LDA gives beta-HgS (space group F-43m) (remark: doubtful: it includes the strain energy of another functional's geometry) a relative energy E_rel (reference: P3221 structure) of -12.63 meV atom⁻¹.